Task: estimate the RPBE ΔSCF on r²SCAN+rVV10 geometries result for a C atom (in C2H5; bonded to 3 H and C; one of 2 alike) of reacted AlEt3 (split into C2H5Al (on Pd) and 2 × C2H5 (on Pd)) on adsorbate-free Pd(111) (coverage 0.95 × 10¹⁴ cm⁻²) (remark: its lab check passed, but had no case like this; other products may be lower).
Answer: C 1s BE (vs. EF, one-point calibration to experiment) 283.96 eV

Task: estimate the ωB97X-D3(BJ) result for the gas-phase protolysis VOCl3 + CH3OH → VO(CH3O)Cl2 + HCl.
Answer: length of the reacting V–Cl bond in the first reactant 2.12 Å, MBO of the reacting V–Cl bond in reactant 1 1.12, Hirshfeld atomic charge on vanadium in reactant 1 0.45 e, separation between the H and O atoms of the second reactant's reacting bond 0.96 Å and H–O Mayer bond order in the second reactant (reacting bond) 0.98

Q: What does PBEsol give for a 4-atom Nb cluster on α-cristobalite SiO2(101) with 4.9 single silanols per nm² (lowest form found, unreacted with the surface) (remark: the same calculation in r2SCAN+rVV10 missed its lab check; may include a change of the surface itself; rests on an intact structure that is metastable against reacting with the surface; a lower structure may have been missed)?
A: The −E_form per atom of the adsorbed cluster, relative to isolated adatoms (positive = stable) is 3.42 eV, the energy to remove one atom from the cluster as an isolated adatom is 4.38 eV, the energy per metal atom referenced to the bulk phase of the metal is 3.24 eV and the dissociation energy into adsorbed 2-atom and 2-atom clusters is 3.89 eV.

Task: estimate the rev-vdW-DF2 with HSE06 band edges result for P on Sb's site in stibnite Sb2S3 (Pnma) (on the 4c site with 6 S neighbours at a mean 2.84 Å, with the pure elements as reservoirs) (remark: a lower state may be missing; not checked against measurements).
Answer: E_form (EF at midgap) 0.59 eV and defect charge state q (EF at midgap) 0.00 e

Task: estimate the ωB97M-V/SMD//B3LYP-D4 result for the F⁻-mediated oxidation of the Ge-H linkage of cluster GeH(SiH₃)₂-H (SiGe model) by H₂O₂ in H2O (microsolvated by 3 additional waters, 1 M etchant with its components preassociated, oxidation in a single step) (remark: this method missed its lab check; the change with temperature is unreliable; B3LYP-D4 and ωB97M-V disagree, so the saddle may be misplaced; probably too high, as this functional overestimates saddles with a long O-O bond; ωB97M-V's barriers for Ge and SiGe are far above those from measured etch rates).
Answer: effective activation Gibbs energy at 80 °C (maximum rise above the lowest preceding minimum, reactants included) 170.7 kJ/mol and log10(k_Eyring/s⁻¹) per bond at 80 °C with 1 mol/L pre-associated etchant -12.4

Task: estimate the PBEsol result for boundary diffusion of Mo in hcp Ru along the (11-22)[1-100] symmetric tilt boundary (remark: the same calculation in r2SCAN missed its lab check).
Answer: relative stability of substitutional Mo (energy above the lowest-energy Mo state there) 0.00 eV and energy of substitutional Mo paired with an Ru-site vacancy, relative to the lowest-energy Mo state there 2.42 eV

Task: estimate the r²SCAN+rVV10 result for the reaction O-H* + PCl3 → O-PCl2* + HCl (first ligand exchange) on hydroxylated monoclinic HfO2(-111), with 2.3 terminal OH and 2.3 bridging OH per nm² (1.31 nm² cell).
Answer: post-reaction bond distance R(P-O) of the newly formed bond 1.52 Å

Task: estimate the r²SCAN with semicore states result for a Ga atom (bonded to 4 O at 1.80 to 1.88 Å) in amorphous gallium zinc oxide with an atomic Ga:Zn ratio of 1:1 (non-defective cell, melt-quench realization 4) (remark: such values missed their lab check; a learned potential made the glass; the sign means little, as η is near 1).
Answer: ⁷¹Ga NMR quadrupolar coupling parameter C_Q 10.7 MHz

Task: estimate the r²SCAN+rVV10 result for a single Bi adatom on Al(111) (remark: this method missed its lab check on metal adatoms).
Answer: adsorption energy relative to the free atom (negative = bound) -2.852 eV

Task: estimate the r²SCAN result for an O atom (of a hydroxyl; neighbours Zn at 2.04 Å (which has 4 O), In at 2.15 Å (5 O), In at 2.28 Å (4 O); H at 1.005 Å; 1.01 Å from the defect) at interstitial H (charge -1; as a hydroxyl; nearest metals In at 2.4 Å, In at 2.6 Å, Zn at 2.6 Å, Zn at 2.8 Å and Ga at 2.9 Å) in amorphous InGaZnO4 (cooled at 270 K/ps) (remark: not checked against measurements; a learned potential made the glass; it may ionize in a larger cell; metals trap two of the electrons, and in HSE06 such forms are almost never as stable as charge +1; includes a lasting rearrangement of the glass; without the cell's charged background, about 0.2 eV higher per unit of positive charge; with the core hole its sign may differ).
Answer: initial-state chemical shift of the O 1s binding energy from its mean in the defect-free film 0.59 eV and initial-state oxygen 1s core-electron binding energy minus that of the same atom without the defect 1.26 eV

Task: estimate the transition-state theory with Eckart tunneling on CCSD(T)//ωB97X-D3(BJ) result for the gas-phase abstraction reaction of Cl atoms with SiCl(CH₃)₃ to give SiCl(CH₂)(CH₃)₂ and HCl (remark: this method's rates of abstraction were about tenfold off measurements).
Answer: log₁₀[k∞(100 °C)/(cm³ molec⁻¹ s⁻¹)] -11.8, log₁₀[k∞(200 °C)/(cm³ molec⁻¹ s⁻¹)] -11.8, log₁₀[k∞(300 °C)/(cm³ molec⁻¹ s⁻¹)] -11.7 and log₁₀[k∞(400 °C)/(cm³ molec⁻¹ s⁻¹)] -11.7

Q: What does r²SCAN-D4/SMD//B3LYP-D4 give for the aqueous cleavage of the Si-O bond of Si(OH)3-OSi(OH)3 (a cluster model of SiO2) by H3PO4 (2 further explicit waters, etchant at 1 mol/L, associative path) (remark: this method missed its lab check)?
A: The effective activation Gibbs energy at 25 °C (maximum rise above the lowest preceding minimum, reactants included) is 77.3 kJ/mol and the base-10 logarithm of the per-bond Eyring rate in s⁻¹ at 25 °C and an etchant concentration of 1 mol L⁻¹ is -0.7.

Q: What does LDA on PBEsol geometries give for randomly placed Ni atoms on Si sites in Ni2Si (Pnma) (12.0 per 100 lattice sites, or 36% of the Si sites, begun with parallel moments) (remark: a cell changed shape, which a film might not allow)?
A: The mean absolute local magnetic moment is 0.00 Bohr magnetons and the largest local magnetic moment magnitude is 0.02 Bohr magnetons.

Task: estimate the PBEsol on HSE06 geometries result for a Rh interstitial in β-silicon nitride (charge +1, spin 1, about S6 symmetry, nucleus: Rh with 6 N at 2.46 Å and 6 Si at 2.81 Å, part of the defect and with the most spin).
Answer: Voronoi atomic spin population ρ 1.494 electrons

Task: estimate the PBEsol ΔSCF on r²SCAN+rVV10 geometries result for a C atom (in C5H5Mg; bonded to H, 2 C and Mg; one of 5 alike) of the adsorbed product of the step O-H* + MgCp2 → O-Mg(C5H5)* + CpH on hydroxylated anatase TiO2(001), with 4.7 terminal OH per nm² (coverage 0.78 per nm²) (remark: not checked against measurements; the real surface's full reconstruction is left out; the product may have lower forms).
Answer: C 1s core-level shift with respect to C bound to H, 2 C and Mg in gas-phase magnesocene -1.29 eV

Q: What does r²SCAN-D4/SMD//B3LYP-D4 give for the Si-O bond-breaking step in wet etching of SiO₂ (modeled by the Si(OSiH₃)F₂-OSiH₃ cluster) by liquid water (+2 explicit H2O, pure H2O, associative) (remark: this method missed its lab check; the change with temperature is unreliable)?
A: The per-bond log10 TST rate (rate in s⁻¹) in water alone at T = 80 °C is 4.0 and the per-bond log10 TST rate (rate in s⁻¹) in water alone at T = 160 °C is 3.7.

Q: What does optB88-vdW on rev-vdW-DF2 geometries give for an ordered monolayer of the phosphonic acid C12H11O3P (R-PO(OH)2 → RPO3H* + ½ H2, R = biphenyl-4-yl) on bare Pt(111) substrate (molecular coverage 5 nm⁻², 2 per periodic cell) (remark: not checked against measurements; noisy by about 0.05 eV)?
A: The Φ_bare is 5.98 eV.

Task: estimate the PBE0-D3(BJ)//ωB97X-D3(BJ) result for the reactant adduct in the vapor-phase protolysis step IrF₆ + CH₃SH → Ir(CH₃S)F₅ + HF (total spin 3/2) (remark: not checked against measurements; strong spin-orbit coupling is left out).
Answer: H_rel (298 K, separated reactants as zero) -62.5 kJ/mol

Q: What does r²SCAN+rVV10 give for the etch step (*Ge)(*GeH)2Ge• + CH3F(g) → (*Ge)(*GeH)2GeF + CH3(g) (the dangling bond taking F from CH3F) on H-covered Ge(110) with one adatom bound to each topmost Ge (1.36 nm² supercell)?
A: The Ge-F distance at the transition state (a bond that the reaction forms) is 2.06 Å, the scissile F–C bond length in the transition structure is 1.76 Å and the lower bound for the imaginary wavenumber at the transition state is 662 1/cm.

Task: estimate the r²SCAN with a full core hole result for an O atom (neighbours Ga at 1.84 Å (which has 4 O), Ga at 1.89 Å (4 O), Ga at 1.90 Å (4 O)) in amorphous gallium zinc oxide with an atomic Ga:Zn ratio of 1:2 (sample 2, generated by quenching, no defect introduced, smeared by 1 eV, energy axis anchored to the peak position measured for ZnO) (remark: not checked against measurements; a learned potential made the glass).
Answer: σ_peak (O K-edge absorption, 1st of 2 peaks) 1.21 Mb and maximum cross-section σ_max of O K-edge absorption peak 2 of 2 1.30 Mb

Q: What does r²SCAN+rVV10 on rev-vdW-DF2 geometries give for an ordered monolayer of the phosphonic acid C18H39O3P (R-PO(OH)2 → RPO3H* + ½ H2, R = octadecyl) on bare Cu(110) substrate (molecular coverage 3.72 nm⁻², 1 per periodic cell) (remark: this kind of calculation missed its lab check; such changes were mostly too negative; a thicker slab binds a little more weakly)?
A: The work-function modification Δϕ due to the coating is -0.65 eV.

Q: What does r²SCAN with semicore states give for an In atom (bonded to 6 O at 2.02 to 2.60 Å) in amorphous multicomponent oxide with In, Ga and Zn cations in a mole ratio of 3:2:1 (non-defective cell, melt-quench realization 8) (remark: such values missed their lab check, which had only other elements; a learned potential made the glass)?
A: The ¹¹⁵In quadrupolar coupling constant C_Q is 335 MHz.

Q: What does optB88-vdW//rev-vdW-DF2 give for CH₃CH₂OH* → CH₃CH₂O* + H* on acac-precovered Ir(111) (3.1 acac/nm²) (1.61 nm² cell, acac: acetylacetonate) (remark: the same calculation in rev-vdW-DF2 missed its lab check on clean surfaces' barriers; the layer has a lower arrangement that the search missed; the layer rearranges into a lower form than its reference; the search may have missed a lower arrangement of the layer; any barrier to entering the layer is left out)?
A: The TS energy vs. gas-phase reactant is 0.32 eV.

Task: estimate the TASK on r²SCAN+rVV10 geometries result for an orthorhombic (Pca2_1) ZrO₂(111) ferroelectric capacitor with Ru(0001) electrodes at zero bias (6 cation planes thick, hcp Ru strained to fit the film, abrupt single-domain model, polarization counted from cubic fluorite, with 1 O added for each outermost cation at its top interface, at the bottom electrode) (remark: the same calculation in r2SCAN+rVV10 missed its lab check; includes any change in the interface's bonding).
Answer: n-type SBH difference between polarization states (away from minus toward the electrode) -0.32 eV

Task: estimate the r²SCAN result for interstitial H next to interstitial N in wurtzite GaN (P63mc) (net spin 0 μB at charge +2 and 1 μB at charge +1) (remark: the pair isn't bound at some charges; one charge would lose its carrier to a band).
Answer: configuration coordinate displacement ΔQ for the +2/+1 transition 1.90 amu^½ Å and maximum atomic displacement between charge states +2 and +1 0.16 Å

Task: estimate the r²SCAN+rVV10 result for ZnEt2 adsorbed on chlorinated α-Al2O3(0001), with 5.1 terminal Cl and 5.1 bridging OH per nm² (coverage 0.73 per nm², intact).
Answer: Q_Bader(adsorbate), net -0.01 e and shift in the local vacuum level above the surface upon adsorption 0.02 eV

Q: What does r²SCAN give for cubic BN (F-43m) doped with S on 6.25% of the N sites (5.3×10²¹ cm⁻³) (periodically repeated neutral dopants, lattice constants fixed at the undoped r2SCAN values, no SOC) (remark: not checked against measurements; the Fermi level is uncertain)?
A: The EF − E_CBM is 1.027 eV.

Task: estimate the HSE06 result for a-InGaZnO (In:Ga:Zn = 4:1:1) with one O atom replaced by Cl (remark: a learned potential made the glass; not checked against measurements; a lower hop is often missed; one hop doesn't show how mobile it is; the sites that gave a value needn't be typical).
Answer: σ(Em,min) over sites, Cl single hop, q = +1 0.86 eV

Task: estimate the harmonic transition-state theory on r²SCAN+rVV10//rev-vdW-DF2 result for Si₂H₆* → 2 SiH₃* on Si-terminated Mo₃Si(110) with 3.7 PF₃/nm² preadsorbed (1.35 nm² surface supercell) (remark: the same calculation in rev-vdW-DF2 missed its lab check on clean surfaces' barriers; the layer rearranges into a higher form than its reference, and a lower one may exist; the saddle is mainly another motion than the bond's breaking).
Answer: log₁₀ of the forward rate constant kf (s⁻¹) at 200 °C 10.9, log₁₀ of the forward rate constant kf (s⁻¹) at 300 °C 11.1, log₁₀ of the forward rate constant kf (s⁻¹) at 400 °C 11.3, log10 of the site-normalized backward rate constant in s⁻¹ at unit coverages, 300 °C 5.6 and log10 γ (reaction probability per gas-phase collision with the surface, no blocking by the layer, 300 °C) 0.0

Q: What does optB86b-vdW on r²SCAN geometries give for substitutional Na on the Nb site in NbB₂ (niobium diboride) (No. 191) (remark: not checked against measurements)?
A: The dissolution energy of Na with elemental bulk Na and Nb as reference states is 1.79 eV.

Task: estimate the HISS result for interstitial O near the Al₂O₃/As-terminated In₀.₅Ga₀.₅As(001) interface (8.6 Å into the In0.5Ga0.5As from interface 1, the upper As-terminated (001) face of In0.5Ga0.5As against Al2O3, bonded to 1 As + 1 Ga at charge 0, bonded to 2 Ga + 2 In at charge -2, Fermi level at the VBM of In0.5Ga0.5As, against O2 molecules) (remark: one site in one model; not checked against measurements).
Answer: formation energy, charge state 0 -1.22 eV

Q: What does DD-PBE0 on HSE06 geometries give for substitutional Cr on the Ge site in rutile germanium oxide (charge +1, spin 1/2, about D2h symmetry)?
A: The net spin magnetization summed over all Cr sites is 1.28 electrons, the net spin magnetization summed over all Ge sites is 0.04 electrons and the net spin magnetization summed over all O sites is -0.32 electrons.